compound; space group; case; theory; remark; result; experiment
rock-salt SnAs; Fm-3m; -; PET-OMAD-S (machine-learned potential); -; bulk modulus 69 GPa; -
RuCoNi2; R-3m; -; PBEsol; -; "unscreened plasma frequency along c 4.878 eV; orientationally averaged ρλ figure of merit 5.271 10⁻¹⁶ Ω m²; resistivity–mean free path product in the basal plane 4.578 10⁻¹⁶ Ω m²; c-axis resistivity–mean free path product 7.558 10⁻¹⁶ Ω m²"; -
ordered Cd0.75Zn0.25Se; Cm; +1% biaxial strain in the (010) plane; Stillinger-Weber (force field); -; "E_strain 1.840 meV atom⁻¹; ⟨σ_∥⟩ (tension positive) 1.113 GPa"; -
ZrPtS4; P2/m; +3% uniaxial strain along [010]; PBE+D3(BJ); -; "maximum distance from Zr to its first-shell neighbors 2.569 angstrom; strain averaged over the two transverse directions -0.964 %"; -
Ti2RuCu; P2_1/m; -; r2SCAN; -; electronic density of states near the Fermi level (within about 0.2 eV) 0.836 states/eV per atom; -
ScCrH2; Pmmm; +1% uniaxial strain along [001]; r2SCAN; -; "electronic density of states near the Fermi level (within about 0.2 eV) 0.293 states/eV per atom; ⟨v_F⟩ 3.609 10⁵ m/s; spin polarization around the Fermi energy -5.34 %; highest spin moment of any atom 2.877 μB"; -
ordered NiGe0.5Si0.5; Pmn2_1; -; PET-OMat-S (machine-learned potential); -; "G_H 57.10 GPa; VRH Young's modulus 151.8 GPa"; -
Sr2ZrSnO6; Amm2; -; PBE; doubtful: it includes the strain energy of another functional's geometry; ΔH_f -2.75 eV per atom; -
NaCuO; P4/mmm; -; PBE; -; conduction-band effective mass 0.54 m_e; -
2H-zinc sulphide; -; started as wurtzite; HSE06@PBE; -; computed minimum direct band gap 3.490 eV; band gap 3.89 eV (2H)
MgZr2As3Cl; P4/mmm; -; PBEsol; without LO-TO splitting; highest-frequency Γ mode without LO–TO splitting 268 cm-1; -
HfWN2; P-6m2; +4.5% biaxial strain in the (0001) plane, other dimensions held; PBEsol; -; computed energy band gap 0.00 eV; -
MoGeO4; I-4m2; on the lattice of HfGeO4; PBE; -; computed energy band gap 0.00 eV; -
ordered In1.5Al0.5O3; R3; -; r2SCAN; doubtful: it includes the strain energy of another functional's geometry; ΔH_f -2.13 eV per atom; -
Gd2Zn2P3; C2/m; -; PBE+U; -; net spin moment 2.12 μB/atom; -
Ba2LaSbO6; R-3; +2% biaxial strain in the (0001) plane; r2SCAN; doubtful; orientationally averaged effective hole mass (harmonic average) 6.138 m_e; -